Computed values

AuNaKAsO4 (#82)
functional: SCAN
remark: doubtful: it includes the strain energy of another functional's geometry
formation energy from the elements: -1.37 eV per atom

ZnSnS2 (#8), isolated sheet, 1 layer
functional: r2SCAN+D3(BJ)-ATM+SOC
formation energy from the elements: -0.51 eV per atom

Zn5CuHf6 (#71)
functional: mBEEF
remark: doubtful: it includes the strain energy of another functional's geometry
formation energy from the elements: -0.20 eV per atom

PbHf2C MAX phase
functional: HSE
remark: doubtful: it includes the strain energy of another functional's geometry
formation energy from the elements: -0.74 eV per atom

TiNb3 (Fm-3m)
functional: HSE
remark: doubtful: it includes the strain energy of another functional's geometry
formation energy from the elements: 0.08 eV per atom

Si4As3NO2 (#1)
functional: DFT-LDA
formation energy from the elements: -0.98 eV per atom

SnPbCs2GeTe4 (#8)
functional: SevenNet-l3i5 (machine-learned potential)
formation energy from the elements: -0.58 eV per atom

PtMoVTi (#216)
functional: r²SCAN
formation energy from the elements: -0.49 eV per atom

hexagonal ZrO (P-62m)
functional: MACE-MPA-0 (machine-learned potential)
formation energy from the elements: -2.46 eV per atom

In2Y3Sr (#26)
functional: GGA-PBEsol
formation energy from the elements: -0.37 eV per atom

Al2AsBi (#122)
functional: rev-vdW-DF2
remark: doubtful: it includes the strain energy of another functional's geometry
formation energy from the elements: -0.18 eV per atom

NbYO4 (#13)
functional: r²SCAN
formation energy from the elements: -3.47 eV per atom

Sn2In2Ag3 (#12)
functional: OFR2
remark: doubtful: it includes the strain energy of another functional's geometry
formation energy from the elements: 0.05 eV per atom

ScSb3Se4S2 (Pm)
functional: r2SCAN+D3(BJ)
formation energy from the elements: -0.70 eV per atom

ScMn2Al5 (I4/mmm)
functional: PET-OMat-S (machine-learned potential)
formation energy from the elements: -0.36 eV per atom

LuHOSe (#11)
functional: r²SCAN
formation energy from the elements: -2.13 eV per atom

In2Sn5 (Immm)
functional: GAM
remark: doubtful: it includes the strain energy of another functional's geometry
formation energy from the elements: 0.07 eV per atom

Al4AgCo2 (#166)
functional: optB86b-vdW
remark: doubtful: it includes the strain energy of another functional's geometry
formation energy from the elements: -0.19 eV per atom

Mo5CrGe2 (#115)
functional: GGA-PBEsol
formation energy from the elements: -0.17 eV per atom

Ni2WTiHf2Si6 (#8)
functional: GGA-PBEsol
formation energy from the elements: -0.52 eV per atom

LaAu (Pnma)
functional: PET-MAD-S 1.6 (machine-learned potential)
formation energy from the elements: -0.88 eV per atom

chalcopyrite BeSiAs2 (I-42d)
functional: HSE
formation energy from the elements: -0.31 eV per atom

FrScSe2 (P63/mmc)
functional: GGA-PBEsol
formation energy from the elements: -1.55 eV per atom

Al3NiTi (#63)
functional: GGA-PBEsol
formation energy from the elements: -0.29 eV per atom